DFT results

Cu2O in Pn-3m, +2.4% biaxial strain in the (001) plane, other dimensions held by DFT-PBEsol → energy relative to the unstrained structure 8.867 meV atom⁻¹, average of the two in-plane principal stresses (tension taken as positive) 5.712 GPa
tetragonal InN3Y2 in I4/mmm by DFT-PBE → hole conductivity effective mass (directional harmonic mean) 0.370 m₀
rhombohedral BaPbS2 in R-3m, -1% strain applied along the [11-20] axis by DFT-PBEsol (remark: doubtful) → hole conductivity effective mass (directional harmonic mean) 0.357 m₀
monoclinic Br2Cr in C2/m, at 3 gigapascals by DFT-r2SCAN (remark: not the ground state) → largest local magnetic moment (spin contribution) 3.554 Bohr magnetons
La3VO7 in Cmcm by PBE+U → enthalpy of formation -3.46 eV/atom
rhombohedral CaHfO6Sc2 in R32 by DFT-PBE → electron band mass 0.54 m₀
rhombohedral Al3O6Y in R3, +2.4% [0001] uniaxial strain, lateral dimensions fixed by DFT-PBEsol → electron band mass 0.41 m₀
Ca2ClFeO3, 2D slab, -2% equibiaxial in-plane strain by DFT-r2SCAN → D(E) averaged from about 0.2 eV below to about 0.2 eV above EF 0.182 states/eV per atom, spin polarisation in the vicinity of the Fermi level -63.42 %, largest local magnetic moment (spin contribution) 3.849 Bohr magnetons
monoclinic Al5InN6 in Cm, -1.5% [100] uniaxial strain, lateral dimensions fixed by PBEsol+D3(BJ) → hole conductivity effective mass (directional harmonic mean) 0.876 m₀
orthorhombic Cd2HfO4 in Pbam by DFT-PBE → computed band-gap energy 1.37 eV
PdFe2Co in P-6m2 by PET-OMat-S (machine-learned potential) (remark: without LO-TO splitting) → highest Γ-point phonon frequency 235 cm⁻¹
monoclinic AlO7ScSi2 in C2 by DFT-HSE06 → computed Eg^dir 6.544 eV